{"formula": "bare Ru(0001)", "case": "ordered monolayer of the phosphonic acid C6H6F9O3P (R-PO(OH)2 → RPO3H* + ½ H2, R = 1H,1H,2H,2H-perfluorohexyl), 3.17 molecules per nm², 2 per cell", "xc": "rev-vdW-DF2", "remark": "this kind of calculation missed its lab check; such tilts were far too large", "avg. tail tilt vs. surface normal [degrees]": 49}
{"formula": "adsorbate-free Rh(111) surface", "case": "ordered monolayer of the alkyne C14H26 (R-C≡CH → RCC* + ½ H2, R = dodecyl), coverage 4.6 molecules nm⁻², 2 per surface cell", "xc": "rev-vdW-DF2", "remark": "this kind of calculation missed its lab check; such tilts were far too large", "avg. tail tilt vs. surface normal [degrees]": 36.5}
{"formula": "adsorbate-free Au(111) surface", "case": "ordered monolayer of the carboxylic acid C12H25NO2 (R-COOH → RCOO* + ½ H2, R = 11-aminoundecyl), coverage 3.92 molecules nm⁻², 2 per surface cell", "xc": "rev-vdW-DF2", "remark": "this kind of calculation missed its lab check; such tilts were far too large; without the herringbone reconstruction", "avg. tail tilt vs. surface normal [degrees]": 50}
{"formula": "bare Ta(110)", "case": "ordered monolayer of the alkyne C8H6 (R-C≡CH → RCC* + ½ H2, R = phenyl), 3.72 molecules per nm², 2 per cell", "xc": "rev-vdW-DF2", "remark": "this kind of calculation missed its lab check; such tilts were far too large", "avg. tail tilt vs. surface normal [degrees]": 25.5}